{"formula": "4H-carborundum", "case": "Be at the Si position, 4H, hexagonal silicon site, -2 charge state, defect density 1e20 cm⁻³, electron-phonon scattering neglected, isotropic average", "xc": "r2SCAN + T-matrix and Boltzmann transport", "remark": "this method missed its lab check on dopants that give free carriers; the defect's scattering is probably a little low; the change in the bonds probably reaches beyond the atoms calculated", "relative decrease in lattice thermal conductivity κL at 300 K [%]": 21, "excess thermal resistivity at 300 K [m K/kW]": 0.61}